Formula  Space group  Case  Functional  Remark  Result
F-terminated Si(100)-(2×1), one F per dimer atom  -  etch step (*Si)2GeF2 → the surface without it + GeF2(g) (GeF2 leaving; once the site has reacted with 1 F2; Ge in place of the reacting Si atom), in-plane supercell area: 1.18 nm2  r2SCAN+rVV10  this method missed its lab check on desorption  net reaction energy after product desorption 2.43 eV; product desorption energy 0.58 eV
the gas-phase dissociative ionization e⁻ + LaCl3(AsH3) → LaCl2(AsH3) + Cl⁺ + 2 e⁻  -  -  B2GP-PLYP-D3(BJ)//ωB97X-D3(BJ)  not checked against measurements  thermochemical threshold at 0 K 18.48 eV
pre-reaction complex of the gas-phase oxidative addition Ru(CO)₃ + HCl → RuHCl(CO)₃  -  singlet spin state  ωB97X-D3(BJ)  -  entropy change from the isolated reactants at 298 K and 1 bar -128.2 J/(mol K); total Hirshfeld charge of the reactant 1 fragment -0.21 e
bixbyite In₂O₃  Ia-3  defect pair of interstitial oxygen and silicon substituting for indium, charge +1, on the In site with 6 O at 2.13 to 2.23 Å, atom: O with 1 O at 1.48 Å and 1 Si at 1.73 Å, part of the defect  HSE06 ΔSCF on r2SCAN geometries  such values missed their lab check  O 1s core-level shift relative to the perfect crystal 2.96 eV
gas-phase dissociative electron attachment e⁻ + SnMe3(NH2) → SnMe2(NH2) + CH3⁻  -  -  ωB97M-V//ωB97X-D3(BJ)  not checked against measurements  thermochemical threshold at 0 K 2.82 eV
C15 Al₂La  -  after r2SCAN structural relaxation  r2SCAN + spin-orbit coupling + Boltzmann transport with a constant relaxation time  the same calculation in r2SCAN missed its lab check on Hall coefficients for a constant mean free path  ordinary RH at 295 K (low-field limit, negative if electron-like) 2.80 ×10⁻¹⁰ m³/C
AlN  P63mc  ordered alloy with Ga on 1 of 8 Al sites, wurtzite structure, neutral Al7GaN8 cell of symmetry P3m1, in tension along [0001], other stresses relaxed  r2SCAN meta-GGA  -  d(Al–N) of the most stretched bond at tensile strain ε = 0% 1.907 Å; d(Al–N) of the most stretched bond at tensile strain ε = 1% 1.917 Å; d(Al–N) of the most stretched bond at tensile strain ε = 2.5% 1.933 Å; d(Al–N) of the most stretched bond at tensile strain ε = 5% 1.966 Å; d(Al–N) of the most stretched bond at tensile strain ε = 7.5% 2.007 Å; d(Al–N) of the most stretched bond at tensile strain ε = 10% 2.059 Å
a-Al₂O₃ (7.2 OH/nm²)  -  pivalic acid adsorbed, 1.11 nm² periodic slab model  r2SCAN+rVV10  includes a surface proton's move; one patch of a glass that a learned potential made; the slab has a lower form  adsorption-induced dipole moment per cell, positive if its positive end points away from the surface 0.39 e Å; ZPVE contribution to the adsorption energy 0.01 eV; adsorption entropy from harmonic vibrational frequencies at 250 °C and 1 bar -199 J/(mol K)
a regular Si atom (as a self-trapping site) near the interface of monoclinic HfO2(001) on amorphous SiO2  -  0.6 Å into the amorphous SiO2 from interface 1, at a site bonded to 4 O  r2SCAN meta-GGA  one site in one model; includes a wider rearrangement of the stack; the same calculation in HSE06 missed its lab check  ε(0/-2) − E_VBM (monoclinic HfO₂) 4.39 eV
an isolated pair of neutral Ba and Ta atoms  -  lowest electronic state found, head-on collision, by centre-of-mass energy  scalar-relativistic MP2  not checked against measurements; lacks spin-orbit coupling, which matters here; less sure, as one determinant describes the pair poorly  distance of closest approach at 1 eV 2.166 Å; distance of closest approach at 3 eV 2.024 Å
interstitial H near the interface of SiO2 on Si(001) under 1.5% biaxial compression  -  bonded to 2 Si (charge +1) or 1 Si (charge -1), 8.3 Å into Si from interface 1  HSE06 hybrid DFT  one site in one model; this method missed its lab check  29Si isotropic hyperfine interaction at the main spin-bearing atom, charge state 0 -147.2 MHz
OZn  -  phosphorus substituting for oxygen  r2SCAN meta-GGA  -  unpaired-spin count for q = +4 1; unpaired-spin count for q = 0 1; unpaired-spin count for q = -1 0.0
a-InGaZnO₄ at a low density of 5.24 g/cm³  -  O atom (bonded to 2 Ga and 2 Zn; 3.34 Å from the defect) at an O vacancy (charge +2; the missing O was bonded to 2 Ga and 1 Zn; nearest metals Ga at 1.8 Å, Ga at 2.0 Å, Zn at 2.3 Å, Zn at 3.0 Å and Zn at 3.7 Å)  LAK on r2SCAN geometries  such values missed their lab check; a learned potential made the glass; includes a lasting rearrangement of the glass  nuclear quadrupole coupling constant C_Q of ¹⁷O 3.59 MHz
amorphous multicomponent oxide with In, Ga and Zn cations in a mole ratio of 5:1:6  -  Zn atom (neighbours O at 1.89, 1.91, 1.96 and 2.13 Å; nearest metal Zn at 2.74 Å; 2.26 Å from the defect) at interstitial H (charge +1; as a hydroxyl; nearest metals Zn at 2.2 Å, Zn at 2.3 Å, Zn at 2.4 Å, In at 2.8 Å and In at 2.9 Å)  LAK on r2SCAN geometries  such values missed their lab check; a learned potential made the glass  zinc-67 quadrupolar coupling C_Q 28.5 MHz; ηQ 0.71
decomposition of adsorbed cyclo[C(CC)CCCHCHCH] to adsorbed cyclo[CCCCHCHCH] and adsorbed C2 on Ru(10-15)  -  -  harmonic transition-state theory on RPBE//rev-vdW-DF2  -  log₁₀ of the forward rate constant kf (s⁻¹) at 200 °C 0.1; log₁₀ of the forward rate constant kf (s⁻¹) at 300 °C 2.5; log₁₀ of the forward rate constant kf (s⁻¹) at 400 °C 4.2; log10 of the site-normalized backward rate constant in s⁻¹ at unit coverages, 300 °C 0.3
clean (110)-oriented RuAl surface  -  Zn atom (bonded to 2 C, and to 2 Ru of the surface) of intact adsorbed ZnMe2, adsorbed at a surface density of 1.00 × 10¹⁴ per cm²  RPBE ΔSCF on r2SCAN+rVV10 geometries  its lab check passed, but had no case like this; its calibration, in a metal, may not carry over; at best metastable, as a reacted form is lower  BE(Zn 2p3/2) relative to the Fermi edge with single-line experimental calibration 1021.27 eV
hydroxylated tetragonal SrTiO3(001), SrO-ended, with 3.3 OH that bridge two Sr and 3.3 lattice OH per nm²  -  surface O atom (bonded to 2 Ti and 4 Sr; 3.3 Å below the surface's top heavy atom; one of 12 alike)  r2SCAN+rVV10  the real surface's full reconstruction is left out; the surface is metastable, as it has a lower form  smallest bond length d(O–Ti) 1.94 Å; longest O-Ti bond distance 2.02 Å; smallest bond length d(O–Sr) 2.53 Å; longest O-Sr bond distance 2.94 Å
Rh(111) + 1.0 Cl nm⁻² (terrace)  -  etch step *RhCl + *Cl → RhCl2(g) (the Rh is an adatom, and takes Cl from the terrace), in-plane supercell area: 0.99 nm2  RPBE//r2SCAN+rVV10  not checked against measurements; its electronic state is in doubt; r2SCAN+rVV10's magnetism here may be an artefact  reaction energy with the adsorbed products as the final state -0.29 eV
beta-N₄Si₃  -  defect pair of a vacant nitrogen site and germanium substituting for silicon, N site, CN = 3 (Si), d_avg = 1.74 Å, M = 1 μB (q = -2), 0 μB (q = -3), metastable at q = -3  r2SCAN meta-GGA  this method missed its lab check  (-2/-3) level relative to the valence band maximum 4.25 eV; (-2/-3) level's depth below the conduction band minimum 0.73 eV
pristine (-111) facet of monoclinic-phase ZrO₂  -  ordered monolayer of the alcohol C12H26O (R-OH → RO* + H*, R = dodecyl, H* on a surface anion), surface density 2.25 molecules per nm², 1 in each cell  r2SCAN+rVV10 on rev-vdW-DF2 geometries  not checked against measurements  ΔE_rxn per molecule (vs uncoated surface + gas, negative if favourable) -2.48 eV
gas-phase reaction RhBr2 → RhBr + Br  -  -  a collision-limit estimate on ωB97M(2)//PBE0-D3(BJ)  not checked against measurements; spin-orbit coupling is treated only roughly  log10 of the upper limit to the high-pressure-limit rate constant (s⁻¹) at 200 °C -11.7; log10 of the upper limit to the high-pressure-limit rate constant (s⁻¹) at 300 °C -6.8; log10 of the upper limit to the high-pressure-limit rate constant (s⁻¹) at 400 °C -3.3
substitutional F at the O site in amorphous Ga₂O₃  -  in place of an O atom that had three Ga neighbors at 1.86, 1.86 and 1.91 Å, Fermi level at the bottom of the conduction band, with 1/2 F₂ and 1/2 O₂ as references  r2SCAN meta-GGA  a learned potential made the glass; not checked against measurements; one site in one model; includes a lasting rearrangement of the glass  formation energy at charge -1 0.29 eV
near-interface Si dangling bond backed by three N, Si₃N₄ on the polar faces of Al₀.₂₅Ga₀.₇₅N  -  5.1 Å into the amorphous Si3N4 from interface 2, the N face, (000-1), of Al0.25Ga0.75N against Si3N4, total charge 0, reaction: Si• + HF → Si-F + H  LC-ωPBE  one path at one site in one model; the start was held apart, and is no minimum; the path dips below its start; not checked against measurements  reaction energy, ΔE -0.44 eV
GeH₄ adsorbed on Cl-terminated Ge(100)-(2×1) with one Cl per dimer atom  -  adsorbed as the whole molecule, 0.78 per square nanometre  RPBE-D3//r2SCAN+rVV10  not checked against measurements  adsorption energy (negative if bound) -0.14 eV
amorphous multicomponent oxide with In, Ga and Zn cations in a mole ratio of 10:1:1  -  O atom (bonded to 2 In, 1 Ga and 1 Zn; 2.52 Å from the defect) at interstitial H (charge -1; as a hydroxyl; nearest metals Zn at 2.3 Å, Ga at 2.4 Å, In at 2.6 Å, In at 2.6 Å and In at 2.9 Å)  r2SCAN meta-GGA  such values missed their lab check; a learned potential made the glass; it may ionize in a larger cell; metals trap two of the electrons, and in HSE06 such forms are almost never as stable as charge +1; includes a lasting rearrangement of the glass  nuclear quadrupole coupling constant C_Q of ¹⁷O 3.53 MHz; ηQ 0.47
gas-phase negative ion formation via e⁻ + CoBr(CO)₂ → Co(CO)₂⁻ + Br  -  -  r2SCAN-D4//ωB97X-D3(BJ)  not checked against measurements; a ground state's spin is unsure  thermochemical threshold at 0 K 2.34 eV
polar Pca2₁ ZrO₂ with cation-site fractions of 9.38% Y and 9.38% V  -  zero stress, single Zr₂₆Y₃V₃O₆₄ SQS, single domain, axis 1 ∥ long axis, axis 3 ∥ P (fluorite reference)  r2SCAN+rVV10  the polar phase is strongly distorted; functionals disagree widely  clamped-ion piezoelectric stress constant e33 0.50 C/m2; internal-strain term of e33 -2.47 C/m2
formation of P(O)(OH)₂(OSiH(SiH₃)₂) and SiH₄ from H₃PO₄ and SiH(SiH₃)₃ in water  -  un-ionized molecules at 1 M in pure water, without explicit solvation  DLPNO-CCSD(T)/CBS//B3LYP-D4 plus ωB97M-V/SMD solvation  checked against only a few measurements  reaction Gibbs energy ΔrG at 25 °C -52.7 kJ mol⁻¹
F₂ adsorbate on hydroxylated rutile SnO₂(110) with surface densities of 4.7 nm⁻² terminal OH and 4.7 nm⁻² bridging OH  -  coverage 0.78 per nm², reacted: split into OHF (with OH from the surface, unbound) and F (on Sn), 1 F-F bond opened  rev-vdW-DF2//r2SCAN+rVV10  not checked against measurements; depends on the slab's thickness; other products may be lower  adsorption energy with surface reaction, referenced to the gas-phase molecule (exothermic negative) -1.89 eV
α-ThSi2-type Ge₂La  -  after r2SCAN structural relaxation  LAK  -  average Fermi velocity 7.39 ×10⁵ m/s
gas-phase reaction WF6(PMe3) → WF6 + PMe3  -  -  r2SCAN-D4//PBE0-D3(BJ)  this method missed its lab check  bond dissociation energy at 298 K (as an enthalpy) 64.7 kJ mol⁻¹
dissociation of adsorbed AlH₂(N(CH₃)₂) into adsorbed AlH₂ and adsorbed N(CH₃)₂ on Al/Ni-terminated NiAl(110)  -  -  harmonic transition-state theory on rev-vdW-DF2  this method missed its lab check on barriers  log₁₀ of the forward rate constant kf (s⁻¹) at 200 °C 1.9; log₁₀ of the forward rate constant kf (s⁻¹) at 300 °C 3.8; log₁₀ of the forward rate constant kf (s⁻¹) at 400 °C 5.2; log10 of the site-normalized backward rate constant in s⁻¹ at unit coverages, 300 °C 10.4; log10 of the reaction probability per incident gas molecule at 300 °C 0.0